Simulation summary

We ran HSEsol on HfZr₂Pt₄Sb₄ (space group I4̄2m) and found that its computed minimum direct band gap is 1.957 eV.
When Mg₂Hg₅STe₆ (space group Cm) is calculated with mTASK, the computed minimum direct band gap is 0.775 eV.